DFT results

## HfO₂(1̄11) (monoclinic, fluorinated surface, 18.3 F/nm²), reaction Hf* + F* + Hdmae(g) → Hf(dmae)* + HF(g) (dmae = 2-dimethylaminoethoxide) at a top Hf atom (originally bonded to 6 F; already out on the surface, 6.3 Å from its lattice site), on a reconstructed surface, cell area 1.31 nm²
r2SCAN+rVV10 results
remark: not checked against measurements; the surface has many rebuilt forms, and lower ones may exist; the surface is metastable, as it has a lower form
reaction energy of ligand uptake: -0.85 eV

## reaction HfCpCl2* → HfCpCl* + Cl* on Si-terminated HfSi(210) (axes b < c < a)
harmonic transition-state theory on r2SCAN+rVV10//rev-vdW-DF2 results
remark: the same calculation in rev-vdW-DF2 missed its lab check on barriers; a lower minimum than the products' lies just after the saddle
log10 kb (s⁻¹ per site, unit coverages) at 300 °C: 10.3

## Mo(CO)6 adsorbed on fluorinated wurtzite ZnO(10-10), with 11.9 F per nm², coverage 0.75 per nm², intact
r2SCAN+rVV10 results
remark: the surface is metastable, as it has a lower form
net charge of the adsorbed species by Bader partitioning: 0.01 e
vacuum level shift upon adsorption: -0.32 eV

## W(110), with half a layer of O in threefold hollows (2×1), Cl atom (in ClMoO2; bonded to Mo) of reacted MoO2Cl2 (split into ClMoO2 (on W) and Cl (on W)), coverage 0.88 per nm²
PBEsol ΔSCF on r2SCAN+rVV10 geometries results
remark: its lab check passed, but had no case like this; other products may be lower
Cl 2p3/2 core-level binding energy relative to EF (calibrated against one experimental peak): 198.46 eV